* bare β-Si3N4 (0001) surface, Al atom (bonded to 3 N of the surface) of reacted AlMe2(OiPr) (split into Al (on N), 2 × CH3 (on Si) and C3H7O (on Si)), adsorption density 0.67 nm⁻²: r²SCAN+rVV10 (remark: the surface is metastable, as it has a lower form; other products may be lower) smallest r(Al–N) to a substrate atom 1.87 Å, d_max(Al–N) to the surface 1.89 Å, height h above the top non-H atom of the adsorbate-free slab -0.2 Å